rVV10 gives a neutral vacancy in Au (27-atom supercell, referenced to the pure elements) (remark: doubtful: it includes the strain energy of another functional's geometry) a formation energy E_f of 0.05 eV. In experiments on Au (fcc, Fm-3m), the vacancy formation energy is 0.98 eV.

DFT-PBEsol gives a neutral Ge self-interstitial in ordered Si₀.₅Ge₀.₅ (P3m1) (biaxially strained by +1.5% in the (0001) plane ({111} in cubic notation), cell of 24 atoms, germanium-rich conditions) (remark: doubtful) a formation energy E_f of 2.92 eV.

DFT-PBE predicts that a neutral Hf interstitial in HfAgGe (I4/mmm) (30-atom cell, from the pure elements) (remark: doubtful: it includes the strain energy of another functional's geometry) has a formation energy E_f of 4.58 eV.

DFT-PBEsol predicts that neutral antisite Rh on the Al sublattice (next to 6 Cu and 2 Rh) in RhCuAl₂ (Pmm2) (24-atom supercell, referenced to the pure elements) has a formation energy E_f of 0.06 eV.

PET-OMat-S (machine-learned potential) predicts that neutral antisite S on the W sublattice (site 3 of 3) in TaW₃S₄Se₄ (P3m1) (36-atom supercell, referenced to the pure elements) (remark: doubtful: it includes the strain energy of another functional's geometry) has a formation energy E_f of 4.93 eV.

DFT-PBE gives the neutral Pd vacancy in Sr₂PdO₃ (Immm) (+3.6% biaxial (001) strain, 30-atom supercell, elemental reference states) a formation energy E_f of 1.66 eV.

DFT-PBE gives a neutral Sb self-interstitial in GeSb₂SeTe₃ (R3m) (28-atom supercell, referenced to the pure elements) a formation energy E_f of 1.33 eV.

SevenNet-0 (machine-learned potential) predicts that the neutral As vacancy (4-fold site) in CsRb₄Ca₂As₃ (I4/mmm) (30-atom supercell, referenced to the pure elements) has a formation energy E_f of 2.63 eV.

DFT (LDA) gives the neutral Al vacancy in ordered In₀.₅Al₀.₅Sb (P4̄m2) (32-atom supercell, referenced to the pure elements) (remark: doubtful) a formation energy E_f of 2.45 eV.

DFT-PBE predicts that neutral antisite N on the C sublattice in Hf₄CN₃ (Pm3̄m) (32-atom supercell, referenced to the pure elements) has a formation energy E_f of -1.22 eV.

DFT-PBEsol gives a neutral H interstitial in NaInSe2 (R-3m) (28-atom cell, from the pure elements) a formation energy E_f of 1.14 eV.

DFT-PBE predicts that a neutral interstitial Li atom in ScInAl₂N₄ (Pm) (32-atom supercell, referenced to the pure elements) has a formation energy E_f of 1.58 eV.

MACE-MPA-0 (machine-learned potential) gives a neutral Se interstitial in Sb4SeTe5 (P-1) (30-atom cell, from the pure elements) a formation energy E_f of 0.94 eV.

DFT-PBEsol predicts that the neutral Cs vacancy (3-fold site) in anticotunnite Cs₂Se (24-site supercell, μ_Cs at the Cs-rich limit) has a formation energy E_f of 2.38 eV.

rVV10 predicts that the neutral S vacancy (site 5 of 7) in Mo₃ReS₇Te (P3m1) (36-atom supercell, referenced to the pure elements) has a formation energy E_f of 3.00 eV.

SCAN gives the neutral Zr vacancy in ordered Hf₀.₅Zr₀.₅O₂ (P4̄m2) (24-atom supercell, referenced to the pure elements) (remark: doubtful: it includes the strain energy of another functional's geometry) a formation energy E_f of 16.83 eV.

DFT-PBEsol gives the neutral Zr vacancy in HfZrCN (P4/mmm) (32-atom supercell, referenced to the pure elements) a formation energy E_f of 6.63 eV.

MACE-MPA-0 (machine-learned potential) predicts that a neutral O vacancy in alpha-Ga2O3 (R-3c) (40-atom cell, O-rich) has a formation energy E_f of 4.85 eV.

SevenNet-l3i5 (machine-learned potential) predicts that a neutral Hf-on-Ti antisite in Hf3TiC4 (Cmmm) (32-atom cell, from the pure elements) has a formation energy E_f of -0.41 eV.

PET-OMat-S (machine-learned potential) predicts that a neutral interstitial H atom in A15 Nb₃Ge (32-site supercell, μ_Ge at the Ge-rich limit) has a formation energy E_f of -0.20 eV.

DFT-PBEsol predicts that the neutral Si vacancy (4-fold site) in ZrCuSi₂ (P4/nmm) (32-atom supercell, referenced to the pure elements) has a formation energy E_f of 2.52 eV.

DFT-PBEsol predicts that the neutral N vacancy in GaN (36-site supercell, μ_N at the N-rich limit) has a formation energy E_f of 3.94 eV.

PET-MAD-S 1.6 (machine-learned potential) predicts that a neutral H interstitial in CV2 (P-3m1) (under +2.25% of biaxial strain in the (0001) plane, 27-atom cell, C-rich) has a formation energy E_f of -0.28 eV.

SCAN predicts that a neutral O vacancy in rutile GeO2 (P42/mnm) (under -2% of biaxial strain in the (001) plane, 24-atom cell, Ge-rich) (remark: doubtful: it includes the strain energy of another functional's geometry) has a formation energy E_f of 2.44 eV.

DFT-PBEsol predicts that neutral antisite Pt on the Se sublattice in a sheet of PtSe₂ (36-site supercell, μ_Se at the Se-rich limit) has a formation energy E_f of 3.36 eV.

DFT-PBEsol gives the neutral Zn vacancy in CuZnS₂ (P4̄m2) (32-atom supercell, referenced to the pure elements) a formation energy E_f of 3.25 eV.

DFT-r2SCAN gives the neutral O vacancy (site 3 of 3) in SiO₂ (Ima2) (48-site supercell, μ_O at the O-rich limit) a formation energy E_f of 5.63 eV.

rSCAN predicts that the neutral Cu vacancy (5-fold site) in SrCu₂Sb₂ (P4/nmm) (30-atom supercell, referenced to the pure elements) (remark: doubtful: it includes the strain energy of another functional's geometry) has a formation energy E_f of 0.14 eV.

DFT-PBEsol gives the neutral Au vacancy in SrAu₂O₄ (I4₁/a) (28-atom supercell, referenced to the pure elements) a formation energy E_f of 4.48 eV.

DFT (LDA) gives a neutral Ge-on-Sn antisite (site 1 of 2) in SnGe3 (P3m1) (32-atom cell, Sn-rich) a formation energy E_f of -0.33 eV.

DFT-PBE gives the neutral S vacancy (next to 3 Sn) in HfSn₃S₈ (R3̄m) (24-atom supercell, referenced to the pure elements) a formation energy E_f of 0.95 eV.

DFT-PBEsol gives neutral antisite Al on the Mo sublattice in MoAl₅ (P6₃22) (48-site supercell, μ_Mo at the Mo-rich limit) (remark: doubtful) a formation energy E_f of 2.75 eV.